| Compound | Symmetry | System | Theory | Remark | Result |
|---|---|---|---|---|---|
| bare Ge(001) slab with the (2×1) reconstruction | - | band of the scissor of SiH2 bonded to Ge and Si (mixed with the antisymmetric deformation of SiH3 bonded to Si; one mode per cell) at the reacting site after the step Si2H6(g) → Si2H5* + H* (at neighbouring atoms of two dimers in one row (bare Ge and bare Ge)), in-plane cell area of 2.6 nm² | r²SCAN+rVV10 | the product may have lower forms | share of the assigned vibration in the band 72 % |
| gas-phase dissociative ionization e⁻ + CF2=CFCH=CH2 → CH2CCFCF2⁺ + H + 2 e⁻ | - | parent molecule: 1,1,2-trifluoro-1,3-butadiene | CCSD(T)//ωB97X-D3(BJ) | - | thermodynamic energy threshold E_thr at 0 K 12.12 eV |
| cubic indium oxide | - | Co replacing In (Co(In)), ground-state structure at each charge state q | DFT (r2SCAN) | the supercell may bias an open shell's anisotropy; not checked against measurements | change in formation energy per unit tensile biaxial strain in the (001) plane for charge state +1 with the Fermi level at the valence band maximum 125 meV/%; strain derivative of the defect formation energy for uniaxial stress along [110] (tensile strain positive), charge state +1, EF at the VBM, minimum over defect orientations 29 meV/%; max. dE_f/dε over orientations (uniaxial stress ∥ [110], tensile ε > 0, q = +1, EF = E_VBM) 55 meV/% |
| a-Al2O3 with a surface OH coverage of 7.2 per nm² | - | reaction [C5H7O2]* + Mo(NMe2)4 → NMe2* + [C5H7O2]Mo(NMe2)3* (Mo(NMe2)4 = tetrakis(dimethylamido)molybdenum) at a full inhibitor layer of acetylacetone (enol) (bound by Hacac + OH* → C5H7O2* + H2O; 3.6 per nm²), less one molecule per cell,, A = 1.11 nm² per cell | r²SCAN+rVV10 | an unconfirmed saddle; one patch of a glass that a learned potential made; the slab has a lower form | length of the reacting Mo–O bond in the transition-state structure 3.79 Å; length of the reacting N–Al bond in the transition-state structure 2.64 Å; length of the reacting Mo–N bond in the transition-state structure 2.06 Å; length of the reacting O–Al bond in the transition-state structure 1.93 Å |
| planar-constrained hexagonal h-GaN with 41.7% of the cations replaced by Sc | - | epitaxially strained to the (0001) plane of the wurtzite phase at -3% biaxial strain, single Ga28Sc20N48 SQS | HSE06 on r²SCAN+rVV10 geometries | this method missed its lab check | computed band gap Eg (counting any defect levels) 3.4 eV |
| amorphous ternary oxide containing gallium and zinc in a mole ratio of 1 to 1 | - | Zn atom (neighbours O at 1.90, 1.91, 2.05 and 2.07 Å; nearest metal Ga at 2.81 Å; 2.26 Å from the defect) at an O vacancy (charge +1; the missing O was bonded to 1 Ga and 2 Zn; nearest metals Ga at 1.6 Å, Zn at 1.8 Å, Zn at 2.3 Å, Ga at 3.1 Å and Ga at 3.5 Å) | LAK on r²SCAN geometries | not checked against measurements; a learned potential made the glass; the isotropic part lacks core polarization; this form is never the stable one in HSE06 | A_iso(⁶⁷Zn) -12.0 MHz; principal value of A(⁶⁷Zn) with the smallest magnitude -10.7 MHz; principal ⁶⁷Zn hyperfine coupling constant of intermediate magnitude -11.4 MHz; ⁶⁷Zn hyperfine coupling Azz (largest-magnitude principal value) -13.9 MHz |
| amorphous Si3N4 with 4.3 NH2 and 4.3 NH per nm² | - | reaction N-H* + Ru(EtCp)(dmpd) → N-Ru(EtCp)* + Hdmpd (Ru(EtCp)(dmpd) = (2,4-dimethylpentadienyl)(ethylcyclopentadienyl)ruthenium) at a full inhibitor layer of acetylacetone (enol) (bound by Hacac + NH2* → C5H7O2* + NH3; 3.4 per nm²), less one molecule per cell,, 1.16 nm² cell | optB88-vdW//r²SCAN+rVV10 | not checked against measurements; a higher saddle may lie on the way; crowded by its periodic images; from a constrained structure, not a true saddle; its edge-sharing tetrahedra may be unusually reactive; one patch of a glass that a learned potential made; the constraint may raise the top; the slab has a lower form | transition-state energy relative to the adsorbed state 2.83 eV |
| intermediate of the gas-phase protolysis CoCp2 + HI → CoCpI + CpH | - | doublet, whose only reacting bonds are the old Co-C and the new H-C | PBE0-D3(BJ)//ωB97X-D3(BJ) | not checked against measurements | enthalpy relative to the separated reactants at 298 K 45.4 kJ mol⁻¹ |
| a-SiO2 with a surface OH coverage of 4.1 per nm² | - | reaction WF6 → WF5* + F* at a full inhibitor layer of bis(dimethylamino)dimethylsilane (bound by SiMe2(NMe2)2 + H* → SiC4H12N* + C2H7N; 2.1 per nm²), A = 1.45 nm² per cell | optB88-vdW//r²SCAN+rVV10 | not checked against measurements; an unconfirmed saddle; one patch of a glass that a learned potential made; the slab has a lower form | apparent barrier (transition state vs. separated reactants) 1.09 eV; transition-state energy relative to the adsorbed state 1.66 eV; ΔETS, inhibited minus uninhibited surface, each at its best site 0.70 eV |
| Ge-alloyed polar Pca2₁ Hf0.5Zr0.5O2 with Ge on 6.25% of cation sites | - | (111)-oriented film at +1% biaxial strain, single Hf15Zr15Ge2O64 special quasirandom structure | r²SCAN+rVV10 | - | unit-cell volume per cation site 33.76 Å3; avg. polar displacement of anions vs. ideal fluorite lattice sites 0.229 Å; in-plane film stress, averaged over the two in-plane directions (tensile > 0) 2.6 GPa |
| Ni + Ga system (two neutral atoms in free space) | - | lowest electronic state found, relative to the separated-atom limit | scalar-relativistic Hartree-Fock | not checked against measurements | energy relative to the separated atoms at R = 0.6 Å 735.3 eV; energy relative to the separated atoms at R = 0.7 Å 435.8 eV; energy relative to the separated atoms at R = 0.8 Å 262.0 eV; energy relative to the separated atoms at R = 0.9 Å 158.5 eV; energy relative to the separated atoms at R = 1 Å 98.73 eV; energy relative to the separated atoms at R = 1.1 Å 61.22 eV |
| CH2CHCH2 on the Co/Si-terminated CoSi(100) surface at an initial Si adatom coverage of 13.7 nm⁻² | - | in-plane cell area 1.17 nm² | rev-vdW-DF2 | the surface itself rearranges; the layer rearranges into a higher form than its reference, and a lower one may exist | net charge of the adsorbed species by Bader analysis -1.78 e; change in surface work function after adsorption -0.17 eV; top harmonic vibrational frequency of the adsorbed species 2959 cm⁻¹ |
| polar orthorhombic (Pca21) Hf0.5Zr0.5O2 with Y on 3.12% of the cation sites, Ga on 3.12% of the cation sites and compensating vacancies on 1.56% of the O sites | - | stress-free, one quasi-random Hf15Zr15YGaO63 cell, single domain, axis 1 the long one and 3 along the polarization as counted from fluorite | r²SCAN+rVV10 | - | clamped-ion piezoelectric stress constant e33 0.60 C/m2; e33 (internal-strain contribution) -1.87 C/m2; clamped-ion elastic modulus C33 439 GPa |
| adlayer of atomic Sc on Sc/Si-terminated ScSi(010) (axes c < a < b) | - | in-plane cell area 1.16 nm² | RPBE//rev-vdW-DF2 | not checked against measurements; lies above a mixture of thinner and denser layers in rev-vdW-DF2; the program warned about an electronic state | mean energy of formation per adsorbate from Sc(s) at 5.2 per nm² 0.43 eV; mean energy of formation per adsorbate from Sc(s) at 7.7 per nm² 0.26 eV |
| 2H-WSe2 | P63/mmc | Sc on W's site | r²SCAN+rVV10 | this charge state isn't settled | Sc–Se nearest-neighbour bond length for charge 0 2.59 Å; off-center distance of the Sc dopant, charge state 0 0.01 Å |
| Ca2Pt2Ge | C2/c | r2SCAN-optimized geometry with lattice parameters b < c < a | PBEsol + Boltzmann transport with a constant mean free path | the same calculation in r2SCAN missed its lab check; the mean Hall coefficient's sign depends on the scattering that is assumed; so anisotropic that a polycrystal's value can lie far from the mean | direction-averaged ordinary low-field Hall coefficient RH at 295 K (negative for electrons) -0.626 ×10⁻¹⁰ m³/C |
| SrCo2Al9 | P6/mmm | r²SCAN geometry | r²SCAN + SOC + Boltzmann transport with a constant relaxation time | the same calculation in r2SCAN missed its lab check on Hall coefficients for a constant mean free path | ordinary low-field Hall coefficient RH for B ∥ a at 295 K (negative for electrons) 11.7 ×10⁻¹⁰ m³/C; weak-field ordinary Hall constant at 295 K for a c-axis field (positive if hole-like) 11.3 ×10⁻¹⁰ m³/C; direction-averaged ordinary low-field Hall coefficient RH at 295 K (negative for electrons) 11.5 ×10⁻¹⁰ m³/C |
| antipolar orthorhombic (Pbca) ZrO2 doped with 6.25 cat.% Ni, charge-compensated by oxygen vacancies on 3.12% of the O sites | - | fully relaxed Zr30Ni2O62 supercell, one special quasi-random structure | HSE06 on r²SCAN+rVV10 geometries | not checked against measurements | energy difference from the polar Pca2_1 phase, E − E(Pca2_1) -0.7 meV per formula unit |
| Co_4/1T-PtSe2 (monolayer) | - | most stable structure located, not reacted with the substrate | HSE06+D3(BJ)//r²SCAN+rVV10 | the same calculation in r2SCAN+rVV10 missed its lab check; rests on an intact structure that is metastable against reacting with the surface; the flat form isn't level | mean adsorption energy per atom relative to free atoms (positive = exothermic) 2.07 eV; E_frag (2 + 2 atoms, fragments adsorbed) 1.11 eV |
| substitutional B at a Si dangling-bond site back-bonded to three N atoms near the SiO2/Si3N4 interface | - | within non-crystalline Si3N4, 6.8 Å from interface no. 1 | DFT (r2SCAN) | one site in one model; shallow levels aren't counted | stable defect charge at EF − EV = 0, with EV that of a-Si3N4 0.00 e; stable charge state at the CBM of amorphous Si3N4 -2 e |
| Ni2ZnGe | Fm-3m | - | TASK | not checked against measurements | combined area of the spin-up and spin-down Fermi surfaces 42.6 Å⁻²; mean Fermi velocity vF 7.52 ×10⁵ m/s; density of states at the Fermi level 0.416 states/(eV atom) |
| amorphous InGa3Zn2O8 with an amorphous Al2O3 overlayer | - | O atom (bonded to 3 Al at 1.74 to 1.99 Å; 2.5 Å from the defect's centre; 5.3 Å into the amorphous Al2O3 from the interface) at an O vacancy (charge +2; 5.2 Å into the amorphous Al2O3 from the interface) in a stack | HSE06 ΔSCF | atoms' shifts narrowly missed their lab check; one small model of the interface; includes this model's interface dipole | O 1s XPS peak shift toward higher binding energy from the average position inside the amorphous InGa3Zn2O8 before the defect is introduced 0.46 eV |
| the gas-phase dissociation CHClI → CClI + H | - | - | ωB97M-V//ωB97X-D3(BJ) | not checked against measurements | BDE(0 K) 3.79 eV |
| reaction Ir(EtCp)(cod)* + O* → Ir(cod)* + cyclo[C(CH2CH3)(O)CHCHCHCH]* on Ir(111) | - | cod: 1,5-cyclooctadiene | harmonic transition-state theory on rev-vdW-DF2 | this method missed its lab check on barriers; DFT didn't follow the whole path | log10(kf/s⁻¹) at 200 °C, per site at unit coverages 7.5; log10(kf/s⁻¹) at 300 °C, per site at unit coverages 8.3; log10(kf/s⁻¹) at 400 °C, per site at unit coverages 8.9; log10 of the site-normalized backward rate constant in s⁻¹ at unit coverages, 300 °C -12.3 |
| gas-phase reaction TaF5(AsH3) → TaF5 + AsH3 | - | - | CCSD(T)//PBE0-D3(BJ) | not checked against measurements | BDE_298 43.8 kJ mol⁻¹ |
| oxygen vacancy near the a-HfO2/a-SiO2 interface | - | 1.2 Å into the amorphous HfO2 from interface 1, total charge +2, reaction: H in the O vacancy + H on a nearby anion → the vacancy + H2 | DFT (r2SCAN) | one path at one site in one model; an end point may not be fully relaxed; may include a change elsewhere in the stack; the path dips below its start; the reactants have a lower arrangement; only H's modes are counted; not checked against measurements | ZPE(TS) − ZPE(initial state), H isotope -0.145 eV; ΔE_ZPE‡ (forward, D) -0.103 eV; zero-point vibrational energy correction to the reverse activation barrier, ordinary hydrogen (¹H) -0.040 eV; zero-point contribution to the barrier of the back reaction with deuterium -0.028 eV; zero-point energy contribution to ΔE of reaction, with hydrogen -0.105 eV; ΔE_ZPE (reaction, D) -0.074 eV |
| hydrogen interstitial (H_i) in amorphous In-Zn oxide with In:Zn = 2:1 | - | averaged over sites, EF = CBM, ½H2 reference | HSE06 (relaxed in HSE06) | a learned potential made the glass; not checked against measurements | defect formation energy, q = +1 -1.20 eV |
| gas-phase reaction WF5(OSiMe3) → WF5 + OSiMe3 | - | - | r²SCAN-D4//PBE0-D3(BJ) | not checked against measurements | BDE_298 466.3 kJ mol⁻¹ |
| aluminum vacancy on the (311) face of fcc aluminum | - | unreconstructed surface | r²SCAN + transition-state theory with r²SCAN vibrations | this method missed its lab check on pure metals' adatoms | log10 of the [0-11]-direction defect diffusion coefficient in cm²/s at 300 °C -7.3; lg(δD) for surface mass transport along [0-11], δD in cm³/s, T = 100 °C -20.8; lg(δD) for surface mass transport along [0-11], δD in cm³/s, T = 300 °C -17.0; lg(δD) for surface mass transport along [0-11], δD in cm³/s, T = 400 °C -16.0 |
| amorphous In-Ga-Zn-O (In:Ga:Zn = 5:1:3) | - | O atom (bonded to 2 In and 1 Zn; to 2 In and 2 Zn without the defect; 1.77 Å from the defect) at interstitial H (charge -1; as a hydroxyl; nearest metals Zn at 2.6 Å, In at 2.8 Å, In at 2.9 Å, In at 3.1 Å and In at 3.1 Å) | DFT (r2SCAN) | not checked against measurements; a learned potential made the glass; metals trap two of the electrons, and in HSE06 such forms are almost never as stable as charge +1; includes a lasting rearrangement of the glass; without the cell's charged background, about 0.2 eV higher per unit of positive charge; with the core hole its sign may differ | O 1s BE shift (initial state only) vs. mean O BE of the defect-free film -0.33 eV; initial-state O 1s core-level shift (CLS) from the same atom's binding energy in the pristine structure -0.20 eV |
| the gas-phase dissociation Zr(MeCp)2Me⁻ → Zr(MeCp)Me + MeCp⁻ | - | - | ωB97M-V//ωB97X-D3(BJ) | not checked against measurements; a ground state's spin is unsure | ΔE of dissociation at 0 K 3.35 eV |
| interstitial hydrogen near the interface between amorphous SiO2 and amorphous InGaZnO4 in model 2 | - | 0.8 Å inside a-InGaZnO4 from interface 2, coordinated by 1 O (q = +1) or by 1 Ga and 1 In (q = -1) | TASK | one site in one model; shallow levels aren't counted | most stable charge state over the full EF range of the a-InGaZnO4 bandgap 1 e |